First-principles data

compound & space group & system & functional & phonon cutoff energy [meV] \\
\hline
LaNiZnSn₂ & P4/nmm & - & DFT (r2SCAN) & 30 \\
B20 nickel monosilicide & P2₁3 & - & DFT (r2SCAN) & 50 \\
CeRh3 & Pm-3m & - & DFT (r2SCAN) & 25 \\
Ni₃PdSi₄ & P2₁/m & - & DFT (r2SCAN) & 52 \\
Co2Si-type Pd₂Sn & - & - & PBEsol with spin–orbit coupling & 26 \\
YCoC₂ & Amm2 & - & DFT (r2SCAN) & 160 \\
U2Ti & P6/mmm & - & PBEsol with spin–orbit coupling & 36 \\
Ni₃InN & Pm3̄m & - & DFT (r2SCAN) & 74 \\
LaAl & Cmcm & - & DFT (r2SCAN) & 40 \\
Sc3PtZn2 & P-3m1 & - & PBEsol with spin–orbit coupling & 34 \\
niobium monosulfide & P6̄m2 & - & DFT (r2SCAN) & 48 \\
YTaB₄ & P6/mmm & - & DFT (r2SCAN) & 99 \\
BaZn₂Sn₂ & P4/nmm & - & DFT (r2SCAN) & 23 \\
Heusler YPd₂Sn & - & - & DFT (r2SCAN) & 23 \\
Rh₂ZnIn & P4/mmm & - & DFT (r2SCAN) & 30 \\
C15 LaNi₂ & - & - & DFT (r2SCAN) & 27 \\
ordered GaAs₀.₂₅P₀.₇₅ & P4̄3m & hole-type charge carriers & PBEsol on HSE06 bands with spin–orbit coupling & 47 \\
Pr3Cu4Sn4 & Immm & - & DFT (r2SCAN) & 25 \\
Ti₃CuO & Cmcm & - & DFT (r2SCAN) & 65 \\
Ba₂PdPtIn₄ & Amm2 & - & DFT (r2SCAN) & 20 \\
AuCu3-type ScIn3 & Pm-3m & - & DFT (r2SCAN) & 24 \\
Ba₄Nb₃O₁₀ & I4/mmm & - & DFT (r2SCAN) & 82 \\
CsCl-type NiIn & - & - & DFT (r2SCAN) & 25 \\
beta1-NiZn & P4/mmm & - & DFT (r2SCAN) & 34 \\